W3S4Se2, two-dimensional crystal by DFT (PBEsol) (remark: doubtful) → electron affinity χ 4.04 eV
CuZrSiAs(100) surface [P4/nmm], 5.5 Å thick film by DFT (PBEsol) → work function φ 4.63 eV